When a surface Hf atom (bonded to 6 O, and to Cl of the adsorbate; 3.1 Å below the adsorbate-free surface's top heavy atom) beside intact adsorbed HfCl4 on OH-terminated amorphous HfO2 (6.7 OH nm⁻²) (0.84 nm⁻² coverage) is calculated with PBEsol ΔSCF on r2SCAN+rVV10 geometries (remark: its lab check passed, but had no case like this; one small patch, and a learned potential made the glass; its calibration, in a metal, may not carry over; less sure for a transition metal in a compound), the core-level Hf 4f7/2 binding energy (from the vacuum level of the adsorbate-free surface, calibrated to one measured line) is 20.69 eV. When the etch step (*Si)SiF3 + HCl(g) → *SiH + SiClF3(g) (HCl breaking the last Si-Si back bond; once the site has reacted with 2 HF) on (2×1)-reconstructed Si(100) carrying one H on every dimer atom (simulation cell with a 1.18 nm² cross-section parallel to the surface) is calculated with transition-state theory on ωB97M-V//r2SCAN+rVV10 with a CCSD(T) cluster correction (remark: r2SCAN+rVV10 missed its lab check on barriers; a lower path may exist; other bonds change too), the log10 of the rate of crossing the barrier in s⁻¹ (from the gas at 1 Torr, per free site, 25 °C) is -30.2, the log10 of the rate of crossing the barrier in s⁻¹ (from the gas at 1 Torr, per free site, 250 °C) is -16.2, the log10 of the rate of crossing the barrier in s⁻¹ (from the gas at 1 Torr, per free site, 600 °C) is -8.6, the log10 of the rate constant of crossing the barrier in s⁻¹ (from the adsorbed state, 25 °C) is -23.8 and the log10 of the rate constant of crossing the barrier in s⁻¹ (from the adsorbed state, 250 °C) is -8.8. We ran PBEsol (partly with r2SCAN force constants) + T-matrix and Boltzmann transport on the point defect O(C) in 4H-silicon carbide (4H polytype, off-center O on the hexagonal C site, neutral charge state, directionally averaged) (remark: the same calculation in r2SCAN missed its lab check; rough, as it's largely extrapolated to long waves; from a small supercell, whose images affect the defect strongly) and found that its lattice thermal conductivity at 300 K (1e21 defects/cm³) is 59.0 W/(m K). When an O atom (bonded to 1 In and 2 Ga; 2.77 Å from the defect) at an O vacancy holding one H (charge -1; as H on metal; the missing O was bonded to 1 In and 2 Ga; nearest metals Ga at 1.9 Å, In at 2.5 Å, Ga at 2.7 Å, In at 3.0 Å and In at 3.6 Å) in amorphous 1:2:1 indium-gallium-zinc oxide is calculated with LAK on r2SCAN geometries (remark: such values missed their lab check; a learned potential made the glass; metals trap two of the electrons, and in HSE06 such forms are almost never as stable as charge +1; includes a lasting rearrangement of the glass), the quadrupole coupling C_Q of ¹⁷O is 4.40 MHz. When a Ga atom (bonded to 4 O; 3.72 Å from the defect) at an O vacancy (charge +2; the missing O was bonded to 2 In, 1 Ga and 1 Zn; nearest metals Ga at 2.0 Å, In at 2.1 Å, In at 2.5 Å, Zn at 2.6 Å and Zn at 3.2 Å) in amorphous 4:2:3 indium-gallium-zinc oxide is calculated with DFT-r2SCAN (remark: such values missed their lab check; a learned potential made the glass), the quadrupole coupling C_Q of ⁷¹Ga is 9.2 MHz and the field-gradient asymmetry η is 0.75. When the reaction RhCp(CO)* → Rh(Cp)* + CO* on Rh(111) is calculated with harmonic transition-state theory on r2SCAN+rVV10//rev-vdW-DF2 (remark: the same calculation in rev-vdW-DF2 missed its lab check on barriers; the slab's lower magnetic state isn't used), the log10 of the forward rate constant in s⁻¹ (200 °C) is 9.5, the log10 of the forward rate constant in s⁻¹ (300 °C) is 10.3, the log10 of the forward rate constant in s⁻¹ (400 °C) is 10.8 and the log10 of the backward rate constant in s⁻¹ (300 °C, per site at unit coverages) is 10.5. When Nb-doped ZnO (P63mc, 2.78% of Zn sites substituted, 1.2×10²¹ cm⁻³) (periodic array of neutral dopants, at the undoped r2SCAN lattice, site symmetry m, no spin-orbit coupling) is calculated with TASK on r2SCAN geometries (remark: the same calculation in HSE06 missed its lab check; another form is close in energy, and other methods may prefer it), the optical effective mass along c (undoped host with as many electrons in rigid bands) is 0.447 m_e and the optical effective mass perpendicular to c (undoped host with as many electrons in rigid bands) is 0.467 m_e. When a surface Ru atom (bonded to 2 H and 9 Ru, and to F of the adsorbate; level with the adsorbate-free surface's top heavy atom) beside reacted ClF3 (split into ClF2 (on Ru) and F (on Ru)) on Ru(0001), with a full layer of H in fcc hollows (coverage 0.99 per nm²) is calculated with r2SCAN+rVV10 (remark: other products may be lower), the shortest bond length Ru-H is 1.98 Å, the longest bond length Ru-H is 2.04 Å, the shortest bond length Ru-Ru is 2.60 Å, the longest bond length Ru-Ru is 2.75 Å and the bond length Ru-F (to the adsorbate) is 2.10 Å.